{"formula": "rhombohedral As2Y3", "sg": "No. 166", "xc": "HSE06 hybrid DFT", "lowest zone-centre optic mode frequency (negative when imaginary) [1/cm]": 76.94}
{"formula": "orthorhombic Ca2MnO3", "sg": "No. 71", "case": "under uniaxial strain of +3.6% in the [010] direction, other dimensions fixed", "xc": "PET-OMat-S (machine-learned potential)", "strain energy [meV per atom]": 9.066, "uniaxial stress σ (positive in tension) [GPa]": 5.706}
{"formula": "orthorhombic HfMoO8TiZr", "sg": "No. 16", "case": "+1.6% [010] uniaxial strain", "xc": "HSE06 hybrid DFT", "maximum first-shell O–neighbour separation r_max [Å]": 2.181, "average Poisson strain [%]": -0.371}
{"formula": "monoclinic C3H9ClSi", "sg": "No. 11", "case": "(100)-plane biaxial strain: +2%", "xc": "HSE12s", "computed energy band gap [eV]": 7.3}